First-principles data

When cubic Ba$_{2}$ZnTeO$_{6}$ (Fm$\bar{3}$m) is calculated with BLYP (remark: doubtful: it includes the strain energy of another functional's geometry), the formation enthalpy is -1.86 eV atom⁻¹. We ran HSE06 on hexagonal MgTa$_{3}$B$_{8}$ (P6/mmm) and found that its formation enthalpy is -0.62 eV atom⁻¹. We ran PBEsol on rhombohedral LaScSe$_{2}$ (R3m) and found that its formation enthalpy is -1.81 eV atom⁻¹. When orthorhombic W$_{2}$CoCu (Pmm2) is calculated with PET-OMat-S (machine-learned potential), the formation enthalpy is 0.22 eV atom⁻¹. We ran rev-vdW-DF2 on rhombohedral Pb$_{4}$SSe$_{3}$ (R$\bar{3}$m) (remark: doubtful: it includes the strain energy of another functional's geometry) and found that its formation enthalpy is -0.60 eV atom⁻¹. We ran r2SCAN on hexagonal ScNiZn$_{4}$ (P$\bar{6}$m2) and found that its formation enthalpy is -0.32 eV atom⁻¹. We ran TM on trigonal NbMo$_{2}$SiC$_{4}$ (P3m1) and found that its formation enthalpy is 0.15 eV atom⁻¹. We ran r2SCAN on orthorhombic Mg$_{2}$Pd$_{2}$Zn (Immm) and found that its formation enthalpy is -0.55 eV atom⁻¹. When tetragonal PdIrGe (P4/nmm) is calculated with MS-PBEl, the formation enthalpy is -0.27 eV atom⁻¹. When orthorhombic RbH$_{2}$I (Pmmn) is calculated with PBEsol+D3(BJ) (remark: doubtful: it includes the strain energy of another functional's geometry), the formation enthalpy is -0.89 eV atom⁻¹. When hexagonal HfVS$_{2}$Te$_{2}$ (P$\bar{6}$m2) is calculated with rVV10, the formation enthalpy is -0.85 eV atom⁻¹. We ran BLYP on tetragonal Fe$_{4}$Al$_{3}$ (I4/mmm) (remark: doubtful: it includes the strain energy of another functional's geometry) and found that its formation enthalpy is -0.22 eV atom⁻¹. We ran r2SCAN+rVV10 on cubic ZrRuIrAl (F$\bar{4}$3m) and found that its formation enthalpy is -0.98 eV atom⁻¹. We ran r2SCAN+SOC on AlIn3P2Sb2 (Cm) and found that its formation enthalpy is -0.31 eV atom⁻¹. When tetragonal Mg$_{4}$Nb$_{2}$PdAu$_{5}$ (I4/mmm) is calculated with r2SCAN, the formation enthalpy is -0.44 eV atom⁻¹. We ran HSE06 on tetragonal HgPbS$_{2}$ (P$\bar{4}$m2) and found that its formation enthalpy is -0.27 eV atom⁻¹. When Hf4AgC2S (P-6m2) is calculated with HSE06, the formation enthalpy is -0.99 eV atom⁻¹. We ran MACE-MPA-0 (machine-learned potential) on rhombohedral ZrInSeS (R3m) and found that its formation enthalpy is -1.06 eV atom⁻¹. We ran HSE06 on tetragonal WRu$_{2}$Ge (P4/mmm) and found that its formation enthalpy is -0.19 eV atom⁻¹. When Fe3PtN (Pm-3m) is calculated with OFR2, the formation enthalpy is -0.22 eV atom⁻¹. When tetragonal Au$_{2}$CuSiTe$_{4}$ (I$\bar{4}$) is calculated with HSE06, the formation enthalpy is -0.11 eV atom⁻¹. When trigonal Pt$_{2}$Ga$_{2}$Al (P$\bar{3}$m1) is calculated with rSCAN (remark: doubtful: it includes the strain energy of another functional's geometry), the formation enthalpy is -0.79 eV atom⁻¹. We ran r2SCAN on orthorhombic CdHg$_{2}$Zn$_{3}$Te$_{6}$ (Pmm2) and found that its formation enthalpy is -0.43 eV atom⁻¹. We ran r2SCAN+D4 on RbSi (P3m1) and found that its formation enthalpy is 0.10 eV atom⁻¹. When cubic Sc$_{2}$RuPd (Fm$\bar{3}$m) is calculated with PET-OMat-S (machine-learned potential), the formation enthalpy is -0.75 eV atom⁻¹. We ran HSE06 on orthorhombic MgAu$_{3}$B (Amm2) and found that its formation enthalpy is 0.13 eV atom⁻¹. We ran r2SCAN+rVV10 on hexagonal VHfS$_{4}$ (P$\bar{6}$m2) (remark: doubtful: it includes the strain energy of another functional's geometry) and found that its formation enthalpy is -1.30 eV atom⁻¹. When NiAuIn2 (P-3m1) is calculated with HSE06, the formation enthalpy is -0.20 eV atom⁻¹. When tetragonal La$_{2}$Lu$_{4}$CuAg (I4mm) is calculated with AM05 (remark: doubtful: it includes the strain energy of another functional's geometry), the formation enthalpy is -0.03 eV atom⁻¹. When tetragonal Cs$_{2}$TeO$_{4}$ (I$\bar{4}$2m) is calculated with r2SCAN, the formation enthalpy is -1.47 eV atom⁻¹. We ran BEEF-vdW on Sn4SSe7 (P3m1) and found that its formation enthalpy is -0.34 eV atom⁻¹. We ran PBEsol on rhombohedral CdGa$_{4}$Sb$_{4}$S (R3m) and found that its formation enthalpy is -0.21 eV atom⁻¹.